Calculated properties

monoclinic SnGe2SiO8 [P2] was studied in PBE0, where its calculated widest gap near the Fermi level equals 4.846 eV and its calculated gap between filled and empty levels equals 4.846 eV.
Experiment gives undoped La2Sn2O7 (pyrochlore, Fd-3m) a band gap of 4.3 eV. Within PBEsol+D3(BJ), the neutral point defect V_{O} (next to 4 La) in cubic lanthanum stannate [Fd-3m] (44-atom cell) is found to have a calculated widest gap near the Fermi level of 2.388 eV and a calculated gap between filled and empty levels of 0.000 eV.